Computed values

crystal & space group & system & functional & remark & ionization energy [eV] \\
\hline
VMnCsCl$_{6}$ & P312 & (11$\bar{2}$0) surface, thickness t = 9.5 Å & PBEsol & - & 5.29 \\
RbK2I3 & Immm & (010) surface, 10.7 Å film & PBEsol+D3(BJ) & - & 5.65 \\
Cs4IrO4 & C2/m & (010) surface, 10.0 Å film & r2SCAN & - & 2.89 \\
In3Ga2PSb4 & R3m & (11-20) surface, 6.6 Å film & r2SCAN & - & 4.97 \\
Pb$_{5}$S$_{3}$Te$_{2}$ & R$\bar{3}$m & (010) surface, thickness t = 8.7 Å & HSE06 & - & 4.90 \\
FrKI2 & R-3m & (10-10) surface, 12.0 Å film & r2SCAN & - & 4.62 \\
SbAlTe3 & P21/m & (010) surface, 8.1 Å film & r2SCAN & - & 5.46 \\
At2Br & - & I substituting for Br in a sheet, 1 in 12 & r2SCAN & doubtful & 6.17 \\
Zr2Se3Te & Cc & sheet, 1 layer & HSE06+D3 & - & 5.67 \\
Sn$_{2}$Pb$_{2}$SeTe$_{3}$ & R$\bar{3}$m & (10$\bar{1}$0) surface, thickness t = 5.1 Å & PBEsol & - & 4.52 \\
RbO3 & P21/c & (001) surface, 11.2 Å film & EV93 & - & 3.61 \\
SrSn5Te6 & C2/m & (010) surface, 13.5 Å film & HISS & - & 5.13 \\